DFT results

With GGA-PBEsol, we obtain for RuAsS in P21/c (at the lattice parameters of RuAsSe) a lowest optical phonon at the zone centre (negative if imaginary) of 129.8 cm⁻¹.